{"compound": "TS of Cd–S bond cleavage by OH⁻ in water, for the Cd(OH)(H₂O)₂–SH cluster model of CdS", "system": "3 further explicit waters, etchant at 1 mol/L, hydrolysis; at this point: Cd-O forms and Cd-S breaks", "method": "ωB97M-V/SMD//B3LYP-D4", "Cd(central)–S(leaving) Wiberg index": 0.04, "intrinsic atomic orbital (IAO) charge on the Cd center [e]": 1.53, "charge of the departing S atom in the intrinsic atomic orbital basis [e]": -0.83, "Wiberg index for the partially formed Cd-O bond": 0.10}